Computed values

iPrOH adsorbed on bare GaAs(110), adsorbed as the whole molecule, 0.74 per square nanometre / r²SCAN+rVV10 / shortest interfacial O-Ga bond, adsorbate O to substrate Ga 2.06 Å / largest-magnitude change in C-O bond length on adsorption (signed) 0.034 Å / largest-magnitude change in O-H bond length on adsorption (signed) 0.017 Å